Computed values

[LAK] intermetallic NiCu (Cmmm) (remark: doubtful): density of states within about 0.2 eV of the Fermi energy = 0.830 states/eV per atom
[DFT (PBE)] LaGdO2Se (P3m1): magnetic moment per atom = 1.40 μ_B/atom